DFT results

HSE06-D3(BJ)//r2SCAN+rVV10 predicts that the reaction Zn-O-H* + InMe3 → Zn-O-InMe2* + CH4 (next cycle's ligand exchange; following O-H* + ZnMe2 → O-ZnMe* + CH4 and then O-ZnMe* + H2O → O-Zn(OH)* + CH4; the grafted Zn is bonded to one O and one OH of the surface) on α-cristobalite SiO₂(101) at a hydroxyl coverage of 4.9 nm⁻² (one OH per silanol Si) (1.63 nm² cell) (remark: r2SCAN+rVV10 missed its lab check on barriers; a lower path may exist) has an activation energy from the adsorbed state of 0.99 eV and a saddle-point energy relative to the reactant asymptote of -0.10 eV.